Calculated properties

formula & space group & case & functional & specific surface energy [J/m2] \\
\hline
VMo$_4$ & R-3m, no. 166 & (0001) face, d$_{slab}$ = 13.4 Å & SevenNet-0 (machine-learned potential) & 3.23 \\